Calculated properties

formula & symmetry & method & mean imaginary part of the interband dielectric function from 800 to 2500 nm \\
\hline
tetragonal Hf-Nb-Mo compound HfNbMo & I4mm & r2SCAN & 39 \\
La2RhPdP2 & P-6m2 & r2SCAN & 21 \\
orthorhombic Mo3AlB4 (molybdenum aluminum boride) & Pmmm & r2SCAN & 22 \\
TiIrZn & Cmcm & r2SCAN & 22 \\
CuAg2Au & I4/mmm & r2SCAN & 19 \\
rhombohedral Nb-Cr-Ga compound Nb2Cr3Ga & R-3m & r2SCAN & 53 \\
rhombohedral Ti8C4ON3 & R-3m & r2SCAN & 16 \\
rhombohedral Ti3Al4C6 (titanium aluminum carbide) & R-3m & r2SCAN & 15 \\